According to N12, the (11-20) surface of LiSn3BiTe5 (R3m) (4.4 Å film) (remark: doubtful: it includes the strain energy of another functional's geometry) has a surface energy of 0.12 J/m².
At the r²SCAN level, an orthorhombic ZnSr₂PAs(100) slab (Cmc2₁) (8.4 Å thick) shows a surface energy of 0.91 J/m².
At the GGA-PBEsol level, the (10-11) surface of Sn4Bi2P (R-3m) (7.4 Å film) shows a surface energy of 0.39 J/m².
According to r2SCAN+rVV10, the (001) surface of Sr2Bi3 (Pnna) (9.9 Å film) (remark: doubtful: it includes the strain energy of another functional's geometry) has a surface energy of 0.77 J/m².
According to WC, a tetragonal In₄Rh(001) slab (P4/mmm) (17.9 Å thick) (remark: doubtful: it includes the strain energy of another functional's geometry) has a surface energy of 0.64 J/m².
According to BLYP, a tetragonal Ni₂V₃(110) slab (I4/mmm) (3.5 Å thick) (remark: doubtful: it includes the strain energy of another functional's geometry) has a surface energy of 2.09 J/m².
At the GGA-PBEsol level, the (11-20) surface of Au5CuSn6 (P-31m) (7.4 Å film) shows a surface energy of 0.76 J/m².
According to r²SCAN, the (110) surface of Mn2Au3Al (P4mm) (7.1 Å film) has a surface energy of 0.89 J/m².
According to PET-OMAD-S (machine-learned potential), the (100) surface of Nb2WMo4 (Fmm2) (4.7 Å film) has a surface energy of 3.33 J/m².
At the PET-MAD-S 1.6 (machine-learned potential) level, a monoclinic ZnCd₃S₃Te(010) slab (Cm) (4.1 Å thick) shows a surface energy of 0.27 J/m².
At the revTPSS level, the (110) surface of SrPo (Fm-3m) (11.9 Å film) (remark: doubtful: it includes the strain energy of another functional's geometry) shows a surface energy of 0.57 J/m².
At the GGA-PBEsol level, a tetragonal SnCu₃Pt₄(100) slab (I4/mmm) (10.0 Å thick) shows a surface energy of 1.89 J/m².
At the r²SCAN level, a rhombohedral CoRu₅(101̄0) slab (R32) (6.6 Å thick) shows a surface energy of 3.16 J/m².
At the LDA level, a tetragonal AlInZr₂(110) slab (P4/mmm) (4.3 Å thick) (remark: doubtful: it includes the strain energy of another functional's geometry) shows a surface energy of 1.68 J/m².
At the SCAN+rVV10 level, a tetragonal Sn₃Sb₂As(110) slab (I4/mmm) (12.0 Å thick) (remark: doubtful: it includes the strain energy of another functional's geometry) shows a surface energy of 0.45 J/m².
According to vdW-DF3-opt1, the (001) surface of Ca2BiF (P21/c) (6.9 Å film) (remark: doubtful: it includes the strain energy of another functional's geometry) has a surface energy of 0.52 J/m².
According to WC, the (001) facet of cubic zinc peroxide (ZnO₂) (Pa3̄) (9.8 Å thick) has a surface energy of 0.92 J/m².
At the vdW-DF-cx level, the (100) surface of HfFeGe (P4/nmm) (9.6 Å film) (remark: doubtful: it includes the strain energy of another functional's geometry) shows a surface energy of 2.52 J/m².
At the GAM level, a tetragonal NiRb₂H₄(100) slab (I4/mmm) (5.9 Å thick) shows a surface energy of 0.22 J/m².
At the SevenNet-l3i5+D3(BJ) (machine-learned potential) level, the (100) surface of Cd2Hg2ZnS5 (I-4m2) (6.1 Å film) shows a surface energy of 0.51 J/m².
At the r²SCAN level, a monoclinic SnRh₅(010) slab (C2/m) (7.8 Å thick) shows a surface energy of 2.11 J/m².
According to MACE-MPA-0 (machine-learned potential), the (100) surface of Li2RuSnO6 (Pnn2) (9.8 Å film) has a surface energy of 0.53 J/m².
At the SevenNet-0 (machine-learned potential) level, a tetragonal Ag₃Ti₂(100) slab (P4/nmm) (10.0 Å thick) shows a surface energy of 1.20 J/m².
At the PET-OMat-S (machine-learned potential) level, a monoclinic Sn₂CdPbTe₄(010) slab (C2/m) (8.8 Å thick) shows a surface energy of 0.13 J/m².
At the r2SCAN+SOC level, a monoclinic Sc₆SeS₅(010) slab (C2/m) (5.5 Å thick) (remark: doubtful: it includes the strain energy of another functional's geometry) shows a surface energy of 1.17 J/m².
At the r2SCAN+SOC level, an orthorhombic In₃B₂PAs₄(100) slab (Imm2) (7.6 Å thick) (remark: doubtful: it includes the strain energy of another functional's geometry) shows a surface energy of 0.42 J/m².
According to LDA, the (010) surface of PbHfO3 (P21/m) (10.3 Å film) (remark: doubtful: it includes the strain energy of another functional's geometry) has a surface energy of 0.99 J/m².
According to MS-B86bl, a monoclinic CdC₄N₂H₄Cl₂(100) slab (C2/m) (11.5 Å thick) (remark: doubtful: it includes the strain energy of another functional's geometry) has a surface energy of -0.01 J/m².
At the r2SCAN+SOC level, the (001) surface of Pd8Ga2Ge (Immm) (11.4 Å film) (remark: doubtful: it includes the strain energy of another functional's geometry) shows a surface energy of 1.55 J/m².
At the GGA-PBEsol level, the (110) surface of Pd3Te2 (Cmcm) (7.4 Å film) shows a surface energy of 0.79 J/m².
At the r²SCAN level, a monoclinic Bi₄Sc₂Ba₃(110) slab (C2/m) (13.8 Å thick) shows a surface energy of 0.53 J/m².
At the SevenNet-0 (machine-learned potential) level, the (112̄0) facet of hexagonal iridium monoboride (IrB) (P6̄m2) (7.5 Å thick) shows a surface energy of 1.48 J/m².